Simulation summary

Q: What does LAK on r²SCAN geometries give for an O atom (bonded to 1 In, 1 Ga and 2 Zn; 2.39 Å from the defect) at an O vacancy with one H 3.1 Å away (charge -1; as H on metal; the missing O was bonded to 1 In, 1 Ga and 2 Zn; the metals nearest to the vacant site are In at 1.7 Å, In at 2.1 Å, Zn at 2.2 Å, Ga at 2.7 Å and Zn at 3.2 Å) in a-In–Ga–Zn–O with cation ratio In:Ga:Zn = 1:1:2 (remark: such values missed their lab check; a learned potential made the glass; metals trap two of the electrons, and in HSE06 such forms are almost never as stable as charge +1; includes a lasting rearrangement of the glass)?
A: The NQCC C_Q for ¹⁷O is 3.05 MHz.

Q: What does HSE06 on r²SCAN geometries give for an O atom (bonded to 3 Ga; 3.87 Å from the defect) at interstitial H (charge +1; as a hydroxyl; nearest metals Ga at 2.3 Å, Ga at 2.4 Å, In at 2.8 Å, Ga at 3.0 Å and Ga at 3.0 Å) in amorphous In-Ga oxide (In:Ga = 1:2) (remark: such values missed their lab check; a learned potential made the glass)?
A: The NQCC C_Q for ¹⁷O is 6.45 MHz.

Q: What does r2SCAN give for an O atom (bonded to 2 In, 1 Ga and 1 Zn; to 1 In, 1 Ga and 1 Zn without the defect; 3.67 Å from the defect) at an O vacancy with one H 3.5 Å away (charge -1; as H on metal; the missing O was bonded to 1 In and 3 Zn; the metals nearest to the vacant site are In at 1.6 Å, In at 1.8 Å, Zn at 2.0 Å, Zn at 3.6 Å and In at 3.9 Å) in a-InGaZnO4 obtained at a quenching rate of 270 K ps⁻¹ (remark: such values missed their lab check; a learned potential made the glass; metals trap two of the electrons, and in HSE06 such forms are almost never as stable as charge +1; includes a lasting rearrangement of the glass)?
A: The NQCC C_Q for ¹⁷O is 4.10 MHz and the electric field gradient asymmetry parameter is 0.24.

Task: estimate the HSE06 on r²SCAN geometries result for an O atom (bonded to 4 Zn; 3.70 Å from the defect) at interstitial H (charge +1; as a hydroxyl; nearest metals Zn at 2.2 Å, Zn at 2.3 Å, Zn at 2.5 Å, Zn at 2.7 Å and Zn at 2.7 Å) in amorphous In-Zn oxide (In:Zn = 1:3) (remark: such values missed their lab check; a learned potential made the glass).
Answer: NQCC C_Q for ¹⁷O -2.16 MHz

Task: estimate the r2SCAN result for an O atom (bonded to 3 In and 1 Zn; 2.49 Å from the defect) at an O vacancy holding one H (charge -1; as H on metal; the missing O was bonded to 4 In; nearest metals In at 1.7 Å, In at 1.8 Å, In at 2.2 Å, In at 2.4 Å and Zn at 3.2 Å) in a-In–Ga–Zn–O with cation ratio In:Ga:Zn = 5:1:3 (remark: such values missed their lab check; a learned potential made the glass; it may ionize in a larger cell; metals trap two of the electrons, and in HSE06 such forms are almost never as stable as charge +1).
Answer: NQCC C_Q for ¹⁷O 1.88 MHz and electric field gradient asymmetry parameter 0.45

Task: estimate the r2SCAN result for an O atom (bonded to 3 In and 1 Zn; 3.19 Å from the defect) at an O vacancy (charge +2; the missing O was bonded to 4 In; nearest metals In at 2.3 Å, In at 2.5 Å, In at 2.6 Å, In at 2.9 Å and In at 3.2 Å) in a-In–Ga–Zn–O with cation ratio In:Ga:Zn = 3:2:1 (remark: such values missed their lab check; a learned potential made the glass; the sign means little, as η is near 1).
Answer: NQCC C_Q for ¹⁷O -2.46 MHz and electric field gradient asymmetry parameter 0.93

Task: estimate the HSE06 on r²SCAN geometries result for an O atom (neighbours Ga at 1.80 Å (which has 4 O), Ga at 1.84 Å (3 O); 3.26 Å from the defect) at an O vacancy holding one H (charge -1; as H on metal; the missing O was bonded to 1 In and 2 Ga; nearest metals Ga at 1.8 Å, In at 2.1 Å, Ga at 2.1 Å, Ga at 3.4 Å and Ga at 3.6 Å) in a-In-Ga-O (cation ratio In:Ga = 1:5) (remark: such values missed their lab check; a learned potential made the glass; metals trap two of the electrons, and in HSE06 such forms are almost never as stable as charge +1).
Answer: NQCC C_Q for ¹⁷O 4.50 MHz and electric field gradient asymmetry parameter 0.72

Q: What does LAK on r²SCAN geometries give for an O atom (bonded to 1 In, 1 Ga and 1 Zn; to 1 In, 1 Ga and 2 Zn without the defect; 3.19 Å from the defect) at an O vacancy with one H 3.0 Å away (charge -1; as H on metal; the missing O was bonded to 1 In and 2 Zn; the metals nearest to the vacant site are In at 1.5 Å, Zn at 1.7 Å, Zn at 2.6 Å, Ga at 3.1 Å and Zn at 3.1 Å) in amorphous In-Ga-Zn oxide (In:Ga:Zn = 1:1:4) (remark: such values missed their lab check; a learned potential made the glass; metals trap two of the electrons, and in HSE06 such forms are almost never as stable as charge +1)?
A: The NQCC C_Q for ¹⁷O is 3.38 MHz.

Task: estimate the LAK on r²SCAN geometries result for an O atom (bonded to 2 Ga and 1 Zn; 3.16 Å from the defect) at an O vacancy (charge 0; the missing O was bonded to 2 Ga and 1 Zn; nearest metals Ga at 1.0 Å, Ga at 2.0 Å, Zn at 2.4 Å, Zn at 3.1 Å and Zn at 3.6 Å) in amorphous In-Ga-Zn oxide (In:Ga:Zn = 1:3:6) (remark: such values missed their lab check; a learned potential made the glass).
Answer: NQCC C_Q for ¹⁷O 4.91 MHz

Task: estimate the r²SCAN with semicore states result for an O atom (bonded to 1 Ga and 3 Zn at 1.82 to 2.25 Å) in a-Ga-Zn-O (cation ratio Ga:Zn = 1:1) (quenched sample no. 7, free of defects) (remark: such values missed their lab check; a learned potential made the glass).
Answer: NQCC C_Q for ¹⁷O -3.52 MHz

Task: estimate the LAK on r²SCAN geometries result for an O atom (bonded to 2 Ga and 1 Zn; 2.94 Å from the defect) at an O vacancy (charge 0; the missing O was bonded to 2 Ga and 1 Zn; nearest metals Ga at 1.6 Å, Ga at 1.7 Å, Zn at 2.6 Å, Ga at 3.0 Å and Ga at 3.3 Å) in a-Ga-Zn-O (cation ratio Ga:Zn = 5:1) (remark: such values missed their lab check; a learned potential made the glass).
Answer: NQCC C_Q for ¹⁷O 4.63 MHz

Task: estimate the r2SCAN result for an O atom (bonded to 1 In and 3 Zn; 2.88 Å from the defect) at an O vacancy (charge +2; the missing O was bonded to 4 Zn; nearest metals Zn at 2.0 Å, Zn at 2.1 Å, Zn at 2.3 Å, Zn at 2.5 Å and Zn at 3.5 Å) in a-In-Zn-O (cation ratio In:Zn = 1:2) (remark: such values missed their lab check; a learned potential made the glass; includes a lasting rearrangement of the glass).
Answer: NQCC C_Q for ¹⁷O 1.70 MHz and electric field gradient asymmetry parameter 0.24

Q: What does LAK on r²SCAN geometries give for an O atom (bonded to 1 In and 3 Zn; 3.64 Å from the defect) at interstitial H (charge -1; as a hydroxyl; nearest metals Zn at 2.4 Å, Zn at 2.5 Å, Zn at 2.7 Å, Zn at 2.8 Å and In at 2.8 Å) in amorphous In-Zn oxide (In:Zn = 1:5) (remark: such values missed their lab check; a learned potential made the glass; it may ionize in a larger cell; metals trap two of the electrons, and in HSE06 such forms are almost never as stable as charge +1; includes a lasting rearrangement of the glass)?
A: The NQCC C_Q for ¹⁷O is 3.28 MHz.

Task: estimate the LAK on r²SCAN geometries result for an O atom (bonded to 4 In; 3.43 Å from the defect) at an O vacancy with one H 3.4 Å away (charge -1; as H on metal; the missing O was bonded to 3 In and 1 Zn; the metals nearest to the vacant site are In at 1.7 Å, In at 2.0 Å, In at 2.4 Å, In at 2.5 Å and Zn at 3.7 Å) in a-In-Zn-O (cation ratio In:Zn = 5:1) (remark: such values missed their lab check; a learned potential made the glass; the structure isn't a minimum in HSE06; it may ionize in a larger cell; metals trap two of the electrons, and in HSE06 such forms are almost never as stable as charge +1).
Answer: NQCC C_Q for ¹⁷O 0.88 MHz

Task: estimate the r²SCAN with semicore states result for an O atom (bonded to 1 In and 2 Ga at 1.82 to 2.16 Å) in a-In-Ga-O (cation ratio In:Ga = 1:1) (quenched sample no. 5, free of defects) (remark: such values missed their lab check; a learned potential made the glass).
Answer: NQCC C_Q for ¹⁷O 3.55 MHz

Q: What does LAK on r²SCAN geometries give for an O atom (bonded to 2 Ga and 1 Zn at 1.85 to 1.90 Å) (the lower in coupling of 2 such) in a-Ga-Zn-O (cation ratio Ga:Zn = 2:1) (quenched sample no. 3, free of defects) (remark: such values missed their lab check; a learned potential made the glass)?
A: The NQCC C_Q for ¹⁷O is 3.26 MHz.

Task: estimate the HSE06 on r²SCAN geometries result for an O atom (bonded to 1 Ga and 2 Zn; 3.34 Å from the defect) at an O vacancy holding one H (charge -1; as H on metal; the missing O was bonded to 1 Ga and 3 Zn; nearest metals Zn at 1.6 Å, Zn at 2.2 Å, Zn at 2.2 Å, Ga at 2.3 Å and Zn at 3.3 Å) in a-Ga-Zn-O (cation ratio Ga:Zn = 1:5) (remark: such values missed their lab check; a learned potential made the glass; it may ionize in a larger cell; metals trap two of the electrons, and in HSE06 such forms are almost never as stable as charge +1).
Answer: NQCC C_Q for ¹⁷O 5.45 MHz

Task: estimate the LAK on r²SCAN geometries result for an O atom (bonded to 3 In and 1 Ga at 1.97 to 2.20 Å) in a-In-Ga-O (cation ratio In:Ga = 2:1) (quenched sample no. 8, free of defects) (remark: such values missed their lab check; a learned potential made the glass).
Answer: NQCC C_Q for ¹⁷O 2.72 MHz

Q: What does r2SCAN give for an O atom (bonded to 3 In; to 3 In and 1 Zn without the defect; 1.99 Å from the defect) at interstitial H (charge +1; as a hydroxyl; nearest metals Ga at 2.4 Å, In at 2.5 Å, Zn at 2.6 Å, Zn at 2.7 Å and In at 3.2 Å) in amorphous In-Ga-Zn oxide (In:Ga:Zn = 2:1:3) (remark: such values missed their lab check; a learned potential made the glass; includes a lasting rearrangement of the glass)?
A: The NQCC C_Q for ¹⁷O is 3.25 MHz and the electric field gradient asymmetry parameter is 0.35.

Q: What does LAK on r²SCAN geometries give for an O atom (bonded to 2 Ga and 1 Zn; 2.97 Å from the defect) at interstitial H (charge -1; as H on metal; nearest metals Zn at 1.8 Å, In at 2.0 Å, Zn at 2.0 Å, Ga at 3.1 Å and Zn at 3.6 Å) in a-In–Ga–Zn–O with cation ratio In:Ga:Zn = 1:3:2 (remark: such values missed their lab check; a learned potential made the glass; usually not the lowest form at this charge; includes a lasting rearrangement of the glass)?
A: The NQCC C_Q for ¹⁷O is 5.37 MHz.

Task: estimate the HSE06 on r²SCAN geometries result for an O atom (bonded to 1 In and 3 Zn; 2.87 Å from the defect) at interstitial H (charge -1; as H on metal; nearest metals Ga at 1.7 Å, In at 1.8 Å, Zn at 3.0 Å, In at 3.0 Å and Zn at 3.1 Å) in a-In–Ga–Zn–O with cation ratio In:Ga:Zn = 2:1:2 (remark: such values missed their lab check; a learned potential made the glass; usually not the lowest form at this charge; includes a lasting rearrangement of the glass).
Answer: NQCC C_Q for ¹⁷O -0.92 MHz

Task: estimate the HSE06 on r²SCAN geometries result for an O atom (bonded to 4 In; 2.58 Å from the defect) at interstitial H (charge +1; as a hydroxyl; nearest metals In at 2.7 Å, In at 2.7 Å, In at 2.7 Å, In at 3.2 Å and In at 3.2 Å) in a-In–Ga–Zn–O with cation ratio In:Ga:Zn = 10:1:1 (remark: such values missed their lab check; a learned potential made the glass; the structure isn't a minimum in HSE06).
Answer: NQCC C_Q for ¹⁷O 2.38 MHz

Task: estimate the LAK on r²SCAN geometries result for an O atom (bonded to 2 In and 1 Ga at 1.87 to 2.16 Å) in a-In–Ga–Zn–O with cation ratio In:Ga:Zn = 1:4:1 (quenched sample no. 6, free of defects) (remark: such values missed their lab check; a learned potential made the glass).
Answer: NQCC C_Q for ¹⁷O 5.01 MHz

Task: estimate the HSE06 on r²SCAN geometries result for an O atom (bonded to 1 Ga and 2 Zn; 2.56 Å from the defect) at interstitial H (charge -1; as H on metal; nearest metals Zn at 1.6 Å, Zn at 1.8 Å, Ga at 3.2 Å, Ga at 3.4 Å and Zn at 3.5 Å) in a-Ga-Zn-O (cation ratio Ga:Zn = 1:2) (remark: such values missed their lab check; a learned potential made the glass; usually not the lowest form at this charge; includes a lasting rearrangement of the glass).
Answer: NQCC C_Q for ¹⁷O 4.60 MHz

Task: estimate the HSE06 on r²SCAN geometries result for an O atom (bonded to 1 In and 2 Ga; 3.66 Å from the defect) at an O vacancy holding two H (charge 0; as two H on metals; the missing O was bonded to 1 In and 2 Ga; nearest metals In at 1.9 Å, Ga at 2.0 Å, Ga at 2.5 Å, Ga at 3.2 Å and Ga at 3.6 Å) in a-In–Ga–Zn–O with cation ratio In:Ga:Zn = 2:3:1 (remark: such values missed their lab check; a learned potential made the glass; includes a lasting rearrangement of the glass).
Answer: NQCC C_Q for ¹⁷O 4.98 MHz

Task: estimate the r²SCAN with semicore states result for an O atom (bonded to 4 In at 2.12 to 2.34 Å) in a-In-Zn-O (cation ratio In:Zn = 2:1) (quenched sample no. 6, free of defects) (remark: such values missed their lab check; a learned potential made the glass).
Answer: NQCC C_Q for ¹⁷O -2.14 MHz

Q: What does r²SCAN with semicore states give for an O atom (bonded to 2 Ga and 1 Zn at 1.83 to 2.02 Å) in a-In–Ga–Zn–O with cation ratio In:Ga:Zn = 1:2:1 (quenched sample no. 6, free of defects) (remark: such values missed their lab check; a learned potential made the glass)?
A: The NQCC C_Q for ¹⁷O is 5.30 MHz.

Q: What does LAK on r²SCAN geometries give for an O atom (bonded to 4 In; 3.05 Å from the defect) at interstitial H (charge +1; as a hydroxyl; nearest metals In at 2.6 Å, In at 2.6 Å, In at 2.6 Å, Ga at 2.7 Å and In at 2.8 Å) in amorphous In-Ga-Zn oxide (In:Ga:Zn = 3:1:1) (remark: such values missed their lab check; a learned potential made the glass; includes a lasting rearrangement of the glass)?
A: The NQCC C_Q for ¹⁷O is 1.85 MHz.

Task: estimate the r2SCAN result for an O atom (bonded to 1 In and 3 Zn; 3.33 Å from the defect) at interstitial H (charge -1; as a hydroxyl; nearest metals Zn at 2.4 Å, Zn at 2.5 Å, Zn at 2.6 Å, Zn at 2.8 Å and In at 3.3 Å) in amorphous In-Zn oxide (In:Zn = 1:1) (remark: such values missed their lab check; a learned potential made the glass; it may ionize in a larger cell; metals trap two of the electrons, and in HSE06 such forms are almost never as stable as charge +1).
Answer: NQCC C_Q for ¹⁷O 3.06 MHz and electric field gradient asymmetry parameter 0.59

Task: estimate the HSE06 on r²SCAN geometries result for an O atom (bonded to 4 In; 3.24 Å from the defect) at an O vacancy with one H 2.3 Å away (charge -1; as H on metal; the missing O was bonded to 3 In; the metals nearest to the vacant site are In at 1.3 Å, In at 2.0 Å, In at 2.5 Å, In at 3.7 Å and In at 3.8 Å) in a-In-Ga-O (cation ratio In:Ga = 3:1) (remark: such values missed their lab check; a learned potential made the glass; the structure isn't a minimum in HSE06; it may ionize in a larger cell; metals trap two of the electrons, and in HSE06 such forms are almost never as stable as charge +1).
Answer: NQCC C_Q for ¹⁷O 1.78 MHz

Task: estimate the HSE06 on r²SCAN geometries result for an O atom (bonded to 2 In and 1 Ga; 1.60 Å from the defect) at interstitial H (charge +1; as a hydroxyl; nearest metals Zn at 2.4 Å, Zn at 2.4 Å, In at 2.6 Å, Ga at 2.7 Å and In at 2.9 Å) in amorphous In-Ga-Zn oxide (In:Ga:Zn = 5:1:6) (remark: such values missed their lab check; a learned potential made the glass).
Answer: NQCC C_Q for ¹⁷O 3.13 MHz